Calculated properties

Crystal  Symmetry  Method  Average spin moment ms per Ag site including the moments it induces [Bohr magnetons]
monoclinic Ag2YF6  C2/m  r²SCAN  0.50